Calculated properties

Within rev-vdW-DF2, the reaction Ru(C2H5)Cp(CO)2* + O* → Ru(cyclo[CCHCHCHCH])(C2H5)(CO)2* + OH* on Ru(10-11) (remark: this method missed its lab check) is found to have an E<sub>TS</sub> − E<sub>IS</sub>, with the reactants adsorbed separately as the initial state of 0.94 eV.
cyclo[CCH(O)CH<sub>2</sub>CH<sub>2</sub>CHCHCH<sub>2</sub>CH<sub>2</sub>]* + O* → cyclo[CCH(O)CH<sub>2</sub>CH<sub>2</sub>CCHCH<sub>2</sub>CH<sub>2</sub>]* + OH* on Ir(100) was studied in r2SCAN+rVV10//rev-vdW-DF2 (remark: the same calculation in rev-vdW-DF2 missed its lab check), where its E<sub>TS</sub> − E<sub>IS</sub>, with the reactants adsorbed separately as the initial state equals 1.24 eV.
Within rev-vdW-DF2, the reaction Mo(N(CH3)2)4* + O* → Mo(CH3NCH2)(N(CH3)2)3* + OH* on Mo(321) precovered with 10.8 O per nm² (slab cell with a surface area of 1.67 nm²) (remark: this method missed its lab check on clean surfaces' barriers; the layer rearranges into a higher form than its reference, and a lower one may exist) is found to have an E<sub>TS</sub> − E<sub>IS</sub>, with the reactants adsorbed separately as the initial state of 1.24 eV.
Within r2SCAN+rVV10//rev-vdW-DF2, the reaction RhCp(CO)2* + O* → Rh(CO)2* + cyclo[CH(O)CHCHCHCH]* on Rh(211) (remark: the same calculation in rev-vdW-DF2 missed its lab check; a bond is so stretched that an adsorbate may be little more than its pieces; the barrier may be far too high, as the path may not begin at the reactant's lowest pose; the slab's lower magnetic state isn't used) is found to have an E<sub>TS</sub> − E<sub>IS</sub>, with the reactants adsorbed separately as the initial state of 1.96 eV.